Calculated properties

crystal; space group; theory; theoretical least direct gap [eV]
ordered Mg0.8Hg0.2S; Cmc21; hybrid DFT (HSE06); 3.01